According to PBEsol at r2SCAN's lattice, the N-Sc pair (N$_{\mathrm{O}}$–Sc$_{\mathrm{Hf}}$) in ferroelectric orthorhombic HfO$_2$ (charge state 0, 3-fold coordinated O site, C1 symmetry) has a bond length N-O (at the defect) of 1.503 Å.
At the r2SCAN level, the Mg-N pair (Mg$_{\mathrm{Hf}}$–N$_{\mathrm{O}}$) in ordered Hf$_{0.5}$Zr$_{0.5}$O$_2$ (Pc) (C1-symmetry defect of charge -1 at a 3-fold coordinated oxygen site, polar orthorhombic structure with alternating (001) layers of hafnium and zirconium) shows a bond length N-O (at the defect) of 1.516 Å and a net spin moment of 0 μB.